Simulation summary

## beta-magnesium molybdate, +1.5% uniaxial strain along [100]
DFT-PBEsol results
CBM effective mass: 3.14 mₑ

## Na2Bi2O2SSe (space group P4mm)
TASK results
CBM effective mass: 0.29 mₑ

## ScB2N3 (space group P63/m), on the lattice of AlB2N3
vdW-DF3-opt2 results
CBM effective mass: 0.72 mₑ

## C8H10P2 (space group P21/c), at 4 GPa
r2SCAN+D3(BJ) results
remark: doubtful
CBM effective mass: 1.59 mₑ

## OsCuC5N6O (space group I4mm)
LAK results
remark: doubtful
CBM effective mass: 2.73 mₑ

## CH7N7O4 (space group Pc), +3.6% biaxial strain in the (001) plane, other dimensions held
DFT (LDA) results
remark: doubtful
CBM effective mass: 6.96 mₑ

## POF (space group P21)
rVV10 results
CBM effective mass: 1.47 mₑ

## IrTeF (space group P3m1)
SCAN+rVV10 results
CBM effective mass: 0.98 mₑ

## cubic perovskite thallium manganese fluoride, +1% uniaxial strain along [001]
LDA+U results
remark: doubtful
CBM effective mass: 0.45 mₑ

## Li2Ba2SbBi (space group P-6m2)
DFT-r2SCAN results
CBM effective mass: 0.37 mₑ

## C8H8O2S2 (space group P-1)
HSE06+D3 results
CBM effective mass: 3.53 mₑ

## IBrCl2 (space group P-1)
HSE06+D3(BJ) results
CBM effective mass: 0.55 mₑ